First-principles data

crystal & symmetry & case & method & remark & result \\
\hline
α-Al2O3 & R-3c & Y on Al's site next to a vacancy of O, net spin 0 μB at charge 0 and 1 μB at charge -1 & HSE06 hybrid DFT & such energies were too low in their lab check & vertical electron photoionization energy of the defect in charge state -1 2.45 eV; vertical emission energy for radiative capture of a hole by the defect in charge state -1 5.67 eV \\
a-InGaZnO$_4$ obtained at a quenching rate of 3 K ps⁻¹ & - & In atom (neighbours O at 2.09, 2.10, 2.11 and 2.18 Å; nearest metal In at 3.24 Å; 2.22 Å from the defect) with the most spin in its sphere at an O vacancy with one H 2.8 Å away (charge 0; as H on metal; the missing O was bonded to 1 Ga and 3 Zn; the metals nearest to the vacant site are Zn at 1.9 Å, In at 2.2 Å, Zn at 2.6 Å, Zn at 2.7 Å and Zn at 3.1 Å) & r2SCAN meta-GGA & not checked against measurements; a learned potential made the glass; it may ionize in a larger cell; this method's Ga and In couplings were 30 to 70% too small in two measured radicals; the isotropic part lacks core polarization; this form is never the stable one in HSE06 & isotropic ¹¹⁵In HFCC 1696 MHz; principal value of A(¹¹⁵In) with the smallest magnitude 1652 MHz; ¹¹⁵In hyperfine interaction along the principal axis of second-strongest coupling 1655 MHz; largest-magnitude principal value of the ¹¹⁵In hyperfine tensor 1782 MHz \\
ferroelectric o-phase (Pca21) Hf$_{0.5}$Zr$_{0.5}$O$_2$ (001) layer between two grounded Hf-terminated HfN (111) contacts & - & 8 cation planes thick, ordered alloy, rock-salt HfN strained to fit the film, abrupt single-domain model, polarization counted from cubic fluorite & spin-polarized r²SCAN+rVV10 on geometries relaxed without spin & the same calculation in HSE06 missed its lab check; the electrode is strained by up to 5.3%; the film became distorted at an interface & Φ$_n$ (P pointing toward the interface) 0.41 eV \\
perovskite-phase SrTiO$_3$ with Ca occupying 4 of the Sr sites in 8 formula units & - & one quasi-random cell, (111) film at +2% biaxial strain, space group P1 & HSE06 on r²SCAN+rVV10 geometries & not checked against measurements & computed band-gap energy 3.65 eV \\
H-covered Ge(110) & - & neutral S atom on Ge's site, 1.36 nm² cell & rev-vdW-DF2//r²SCAN+rVV10 & r2SCAN+rVV10 missed its lab check & E(layer 4) − E(layer 6) 0.00 eV; ΔE$_{seg}$ (6th layer → top layer, H from the top-layer site lost as ½ H$_2$(g)), negative when favorable -1.00 eV \\
antipolar Pbca-HfO$_2$ with 6.25% of the host cations replaced by gadolinium and 1.56% of the oxygen sites left vacant to compensate & - & clamped to the polar phase's (111) plane at +2% biaxial strain, in its own lowest orientation, one quasi-random Hf30Gd2O63 cell & r²SCAN+rVV10 & - & V per cation 34.25 Å^3; (σ$_{xx}$ + σ$_{yy}$)/2 with z along the plane normal, tensile positive 7.3 GPa \\
O vacancy near the interface in HfO$_2$/SiO$_2$/Si(110) & - & 4.8 Å into the amorphous HfO2 from interface 2, the first interface of SiO2 with HfO2, total charge +1, reaction: H in the O vacancy → the vacancy + H on a nearby anion & r²SCAN + harmonic transition-state theory & one path at one site in one model; only H's modes are counted; no tunnelling; not checked against measurements & forward kinetic isotope effect, k$_H$/k$_D$, at 125 °C 1.5; forward kinetic isotope effect, k$_H$/k$_D$, at 400 °C 1.5 \\
aqueous equilibrium [Cu(CN)(H2O)3] + CN⁻ ⇌ [Cu(CN)2(H2O)]⁻ + 2 H2O & - & ligand, in any protonation state: cyanide & r²SCAN-D4/SMD//B3LYP-D4 with no outer waters & the same calculation in ωB97M-V/SMD missed its lab check; the method's mean absolute error on like measurements is 10.1 log units & log10 of the stability constant at 25 °C 16.7 \\
the product complex of the gas-phase ligand exchange TaCl5 + Ga(CH3)3 → Ta(CH3)Cl4 + Ga(CH3)2Cl & - & singlet & ωB97X-D3(BJ) & - & Ga-Cl internuclear distance for the bond formed in going from reactants to products 2.39 angstrom; Mayer bond order of the new Ga–Cl bond made by the reaction 0.47 \\
amorphous form of Ga$_2$O$_3$ & - & Ga atom (bonded to 4 O at 1.83 to 1.88 Å) (the higher in coupling of 2 such), defect-free, quenched sample 6 & r²SCAN with semicore states & such values missed their lab check; a learned potential made the glass & ⁷¹Ga quadrupole coupling constant (C_Q) 11.2 MHz \\
Y at an W site in a-W$_{50}$Si$_{20}$N$_{30}$ & - & mean over sites & PBEsol on r²SCAN geometries & not checked against measurements; a learned potential made the glass; some hops end in hardly any well; some hops differ from the host atom's; only 2 sites gave a value; sites were chosen for an easy hop of the host's atom & Q − Q$_{self}$ for the vacancy hop, with W as the self-diffusing atom (barrier difference less binding) -0.75 eV \\
monoclinic ZrO$_2$ & - & complex of an yttrium-on-zirconium substitution and a tantalum-on-zirconium substitution (Y$_{Zr}$–Ta$_{Zr}$), charge -1, spin 1/2, about C1 symmetry, nucleus: Zr with 7 O at 2.07 to 2.26 Å, 3.46 Å from the atom with the most spin & PBEsol on HSE06 geometries & hardly checked against measurements for such a metal; the isotropic part lacks core polarization & ⁹¹Zr anisotropic hyperfine coupling constant b (A∥ = a + 2b) -1.11 MHz \\
single Co adatom on the Ru_0.75Bi_0.25 top layer of Ru(0001) & - & - & DFT (PBEsol) & the adatom is metastable, as it's lower once it enters or rearranges the surface; the clean slab's structure differs between functionals; the added element's arrangement is assumed & energy change upon incorporation by exchange with a surface atom -2.331 eV \\
alpha-As2Te3 & C2/m & interstitial Si, with the pure elements as reservoirs & r²SCAN+rVV10 with HSE06 band edges & a lower state may be missing; the guest may have taken a host atom's site; not checked against measurements & defect formation energy with E$_F$ halfway between the VBM and CBM 0.62 eV \\
atomic Co adsorbed on Al/Co-terminated CoAl(110) precovered with 6.6 Cl per nm² & - & 0.91 nm² cell & rev-vdW-DF2 & this method missed its lab check on clean surfaces; the program warned about an electronic state & shift in adsorption energy vs. the clean surface (positive if weaker) -0.08 eV \\
indium zinc oxide (amorphous, 1 In per 2 Zn) & - & Zn atom (bonded to 4 O; 2.41 Å from the defect) at interstitial H (charge -1; as a hydroxyl; nearest metals Zn at 2.4 Å, Zn at 2.5 Å, Zn at 2.5 Å, Zn at 2.5 Å and In at 3.1 Å) & r2SCAN meta-GGA & such values missed their lab check; a learned potential made the glass; it may ionize in a larger cell; metals trap two of the electrons, and in HSE06 such forms are almost never as stable as charge +1; includes a lasting rearrangement of the glass & zinc-67 quadrupolar coupling C_Q -19.0 MHz; η (EFG) 0.78 \\